1. Li12Nb4PO13 in P1, no. 1: HSE06 (remark: doubtful) calculated widest gap near the Fermi level 0.753 eV